{"compound": "PtTa2S2Se4", "system": "two-dimensional crystal", "method": "r²SCAN+rVV10", "remark": "doubtful", "WF [eV]": 5.28}
{"compound": "WRu3", "space_group": "#139", "method": "MACE-MPA-0 (machine-learned potential)", "C44 [GPa]": 188.7, "ν (Hill average)": 0.291, "longitudinal wave speed cL in a polycrystal [km/s]": 6.125, "transverse sound velocity vt of the polycrystalline aggregate [km/s]": 3.323, "Debye temperature from elastic constants [K]": 452.8}
{"compound": "Fe2PtAu (110) surface", "space_group": "#123", "system": "5.7 Å film", "method": "LDA", "remark": "doubtful: it includes the strain energy of another functional's geometry", "surface energy σ [J m-2]": 2.59}
{"compound": "Sr2NiSi3", "space_group": "#25", "method": "HSE06", "density of states within about 0.4 eV of the Fermi energy [states/eV per atom]": 0.295}